Computed values

When Ta$_2$NbPt in P4$_2$/mmc, #131 is calculated with DFT-r2SCAN, the computed energy gap is 0.00 eV.
When Pd$_2$Ag$_2$Ga$_7$ in C2/m, #12 is calculated with DFT-r2SCAN, the EFG tensor eigenvalue V$_{zz}$ for Ag is 3.79 ×10²¹ V/m² and the Ag-site field-gradient asymmetry parameter is 0.53.
When TaVO4 in P21/c is calculated with r2SCAN+U, the conduction-band effective mass along c is 1.1 m_0 and the electron effective mass along the b axis is 3.4 m_0.
We ran r2SCAN+U on K$_3$Co$_2$F$_7$ in C2, #5 and found that its total magnetic moment per atom is 0.00 Bohr magnetons per atom.
We ran DFT-r2SCAN on LaRhIr$_2$Al$_4$ in R-3m, #166 and found that its density of states at the Fermi level is 0.35 per eV per atom.
We ran r2SCAN+rVV10 on monoclinic Cs2Y2US6 in C2/m, no. 12 and found that its average QTAIM atomic volume of Cs is 37.4 Å3, its average QTAIM atomic volume of Y is 14.6 Å3, its average QTAIM atomic volume of U is 19.7 Å3 and its average QTAIM atomic volume of S is 33.6 Å3.
When Sr$_4$Pd$_3$Ga in Pmm2, #25 is calculated with DFT-r2SCAN, the volume per atom is 28.6 Å3/atom.
When LaPtGa$_4$ in Cmcm, #63 is calculated with DFT-r2SCAN, the elastic stiffness constant C$_{11}$ is 168 GPa, the elastic stiffness constant C$_{12}$ is 48.3 GPa, the elastic stiffness constant C$_{13}$ is 80.0 GPa, the elastic stiffness constant C$_{22}$ is 164 GPa, the elastic stiffness constant C$_{23}$ is 45.1 GPa and the elastic stiffness constant C$_{33}$ is 138 GPa.
We ran DFT-r2SCAN on LiIrSb in P4/nmm, #129 and found that its average QTAIM atomic volume of Li is 3.5 Å3, its average QTAIM atomic volume of Ir is 21.9 Å3 and its average QTAIM atomic volume of Sb is 29.6 Å3.
We ran r2SCAN+rVV10 shifted to the HSE06 gap on C$_{10}$H$_{10}$CuN$_2$O$_6$P$_2$ in P-1, #2 and found that its refractive index at 35° from [001] at a wavelength of 589 nm is 1.50, its index of refraction at 34° to the a-axis for a wavelength of 589 nm is 1.76 and its n (λ = 589 nm, E at 50° to b) is 1.78.
When ZrGaAl in P-6m2, #187 is calculated with DFT-r2SCAN, the ρ × λ (worst axis) is 32.5 ×10⁻¹⁶ Ω m².
When Ru-99 Mossbauer data on Y$_3$Ru$_2$Tl in P4/mmm, #123 is calculated with DFT-r2SCAN, the isomer shift (IS) at the Ru site relative to Ru metal is -0.15 mm/s, the Ru quadrupole coupling constant is 0.20 mm/s, the EFG tensor eigenvalue V$_{zz}$ for Ru is 2.57 ×10²¹ V/m² and the Ru-site field-gradient asymmetry parameter is 0.00.